- LuInI6 (space group C2), sheet, 1 layer: PBEsol+D3 cleaving energy 0.2 J/m^2
- Rb2TeBrCl3I2 (space group Cm): r2SCAN meta-GGA enthalpy of formation -1.3 eV/atom
- rhombohedral Ba2MgAu6Si(10-10) surface (space group #166), d_slab = 7.8 Å: HSE06 hybrid DFT (remark: doubtful: it includes the strain energy of another functional's geometry) surface energy γ 0.6 J/m^2
- Au4Li3 (space group Immm): DFT (PBEsol) density of states within about 0.4 eV of the Fermi energy 0.247 states/eV per atom, Hill shear modulus 33.26 GPa, polycrystalline Young's modulus (Hill) 87.87 GPa, Voigt-Reuss-Hill Poisson ratio ν_VRH 0.321, longitudinal sound velocity vl (polycrystalline) 3.156 km s⁻¹, aggregate shear-wave velocity VS 1.621 km s⁻¹